Simulation summary

r2SCAN+rVV10 gives α-quartz SiO2(0001) carrying 9.7 F/nm², where 1.4 O/nm² were each replaced by 2 F (in-plane supercell area: 1.44 nm2) a highest occupied level of the slab's upper half (relative to vacuum) of -9.59 eV and a lowest unoccupied level of the slab's upper half (relative to vacuum) of -2.06 eV. HSE06//r2SCAN+rVV10 gives hydroxylated β-Ga2O3(010), with 5.8 terminal OH and 5.8 bridging OH per nm², after adsorbing 2.9 HF per nm² (1.37 nm² cell) (remark: the starting surface has a lower form) a highest occupied level of the slab's upper half (relative to vacuum) of -7.82 eV and a lowest unoccupied level of the slab's upper half (relative to vacuum) of -3.07 eV. HSE06//r2SCAN+rVV10 predicts that initially bare α-MoO3(010), after adsorbing 7.0 HCl per nm² (1.29 nm² cell) (remark: a rebuilt layer, which a real surface needn't reach; the slab may be too thin) has a highest occupied level of the slab's upper half (relative to vacuum) of -8.74 eV and a lowest unoccupied level of the slab's upper half (relative to vacuum) of -6.07 eV. r2SCAN+rVV10 predicts that AlN(0001) at θ(F) = 0.75 ML with respect to top-layer Al, with 1.0 × 10¹⁴ HF cm⁻² adsorbed (in-plane supercell area: 1.00 nm2) (remark: a rebuilt layer, which a real surface needn't reach; the polar slab has an unscreened field) has a highest occupied level of the slab's upper half (relative to vacuum) of -8.94 eV and a lowest unoccupied level of the slab's upper half (relative to vacuum) of -3.97 eV. HSE06//r2SCAN+rVV10 gives GaN(10-10) with one NH2 on each top Ga and one H on each top N, after 1.0 NH2 per nm² are replaced by Br (in-plane supercell area: 0.99 nm2) a highest occupied level of the slab's upper half (relative to vacuum) of -6.33 eV and a lowest unoccupied level of the slab's upper half (relative to vacuum) of -2.57 eV. r2SCAN+rVV10 predicts that a rutile-type SnO2(110) slab with 0.8 HBr per nm² adsorbed on its originally bare surface (in-plane supercell area: 1.29 nm2) (remark: sensitive to the slab's thickness) has a highest occupied level of the slab's upper half (relative to vacuum) of -7.76 eV and a lowest unoccupied level of the slab's upper half (relative to vacuum) of -6.34 eV. r2SCAN+rVV10 predicts that β-phase Si3N4(10-10) with 4.5 nm⁻² NH2 and 4.5 nm⁻² NH, with 3.0 nm⁻² NH2 exchanged for Br (in-plane supercell area: 1.32 nm2) has a highest occupied level of the slab's upper half (relative to vacuum) of -5.72 eV and a lowest unoccupied level of the slab's upper half (relative to vacuum) of -1.46 eV.